Simulation summary

When the reaction Rh(C2H4)2(Cp)* → Rh(cyclo[CCHCHCHCH])(C2H4)2* + H* on Rh(111) precovered with 5.1 O per nm² (lateral cell area: 1.57 nm²) is calculated with rev-vdW-DF2 (remark: this method missed its lab check on clean surfaces' barriers), the activation barrier from the adsorbed reactant is 0.47 eV and the energy of the transition state less that on the clean surface, both relative to the gas is -0.05 eV. When the reaction AlClI3* → AlClI2* + I* on Al/Sc-terminated Al3Sc(111) is calculated with RPBE//rev-vdW-DF2 (remark: further bonds break past the saddle), the activation barrier from the adsorbed reactant is 0.28 eV. We ran RPBE//rev-vdW-DF2 on the surface reaction CH3CHCH2* → CH2CHCH2* + H* on the Si-terminated MnP-type RhSi(011) surface (axes b < a < c) and found that its activation barrier from the adsorbed reactant is 0.74 eV and its energy of the transition state relative to the gas-phase reactant is 0.49 eV. We ran rev-vdW-DF2 on the dissociation of adsorbed BF3 into adsorbed BF2 and F on Mo(111) (remark: this method missed its lab check) and found that its activation barrier from the adsorbed reactant is 0.33 eV and its energy of the transition state relative to the gas-phase reactant is -0.84 eV. We ran RPBE//rev-vdW-DF2 on the reaction CCN* → C2* + N* on Ir(211) and found that its activation barrier from the adsorbed reactant is 1.63 eV. When the reaction Mo(NH3)Cl* → Mo(HCl)(NH2)* on Mo/N-terminated β-Mo2N(001) is calculated with rev-vdW-DF2 (remark: this method missed its lab check; only an estimate, as no saddle converged), the activation barrier from the adsorbed reactant is 2.07 eV. We ran r2SCAN+rVV10//rev-vdW-DF2 on the reaction AlH2(CH3CH(CH3)O)* → AlH(CH3CH(CH3)O)* + H* on Al-terminated γ-TiAl(110) (remark: the same calculation in rev-vdW-DF2 missed its lab check; the saddle has no imaginary mode on a rigid slab; the slab's lower magnetic state isn't used) and found that its activation barrier from the adsorbed reactant is 0.05 eV and its energy of the transition state relative to the gas-phase reactant is -2.62 eV. When the reaction SiBrCl2* → SiCl2* + Br* on Si-terminated tetragonal MoSi2(112) is calculated with optB88-vdW//rev-vdW-DF2 (remark: the same calculation in rev-vdW-DF2 missed its lab check), the activation barrier from the adsorbed reactant is 0.28 eV. When AlH2(Me-amd)* → AlH2* + Me-amd* over Ru(0001) (Me-amd: N,N'-dimethylacetamidinate) is calculated with optB88-vdW//rev-vdW-DF2 (remark: the same calculation in rev-vdW-DF2 missed its lab check), the activation barrier from the adsorbed reactant is 0.50 eV and the energy of the transition state relative to the gas-phase reactant is -3.00 eV. We ran rev-vdW-DF2 on CH3CH(CH3)NC(CH3)N(ads) → CH3C(CH3)NC(CH3)N(ads) + H(ads) on CoSi(100) with mixed Co/Si termination (remark: this method missed its lab check) and found that its activation barrier from the adsorbed reactant is 0.83 eV. When the decomposition of surface-bound Ta(CH3)2 to surface-bound Ta(CH3) and CH3 on aluminum-terminated Al3Ta(110) is calculated with rev-vdW-DF2 (remark: this method missed its lab check; the saddle has no imaginary mode on a rigid slab), the activation barrier from the adsorbed reactant is 0.84 eV. We ran RPBE//rev-vdW-DF2 on CH2(ads) → CH(ads) + H(ads) on CoAl(110) with mixed Al/Co termination and found that its activation barrier from the adsorbed reactant is 0.06 eV. When the reaction Ir(acac)(CO)* → Ir(CO)* + acac* on Si-terminated IrSi(011) (axes b < a < c) (acac: acetylacetonate) is calculated with r2SCAN+rVV10//rev-vdW-DF2 (remark: the same calculation in rev-vdW-DF2 missed its lab check; the barrier may be far too high, as the path may not begin at the reactant's lowest pose), the activation barrier from the adsorbed reactant is 1.88 eV. We ran rev-vdW-DF2 on the reaction CH2N* → CH2* + N* on Ni/Si-terminated NiSi(111) (remark: this method missed its lab check) and found that its activation barrier from the adsorbed reactant is 1.57 eV. When the reaction Ta((CH3)3CN)(N(CH3)2)(NH3)* → Ta((CH3)3CN)(N(CH3)2)* + NH3* on N-terminated ε-TaN(10-11) is calculated with rev-vdW-DF2 (remark: this method missed its lab check), the activation barrier from the adsorbed reactant is 0.80 eV. When the dissociation of adsorbed Al(CH3CH(CH2)CH3)2F into adsorbed Al(CH3CH(CH2)CH3)F and CH3CH(CH2)CH3 on Al/Ni-terminated NiAl(110) is calculated with RPBE//rev-vdW-DF2, the activation barrier from the adsorbed reactant is 0.25 eV and the energy of the transition state relative to the gas-phase reactant is 0.08 eV.